{"compound": "LiLaInGa₅", "space_group": "P4/mmm, No. 123", "method": "PBE", "remark": "doubtful: it includes the strain energy of another functional's geometry", "alloy formation enthalpy from the P4/mmm parent compounds LiLaIn₆ and LiLaGa₆ [meV per atom]": 14.55}
{"compound": "LiLaIn3Ga3", "space_group": "P-4m2", "method": "revPBE+D3(BJ)", "remark": "doubtful: it includes the strain energy of another functional's geometry", "alloy formation enthalpy from the P4/mmm parent compounds LiLaIn₆ and LiLaGa₆ [meV per atom]": 21.79}